HSE06 predicts that the complex formed by Ta at the Hf position and Zr at the Hf position in baddeleyite-type HfO$_{2}$ (charge 0, spin 1/2, about C1 symmetry, nucleus: Hf with 7 O at 2.05 to 2.25 Å, 4.04 Å from the atom with the most spin) (remark: hardly checked against measurements for such a metal; the isotropic part lacks core polarization) has an isotropic hyperfine coupling constant of ¹⁷⁷Hf of 6.32 MHz and an axial part (A∥ − A$_{iso}$)/2 of the ¹⁷⁷Hf hyperfine tensor of 0.54 MHz.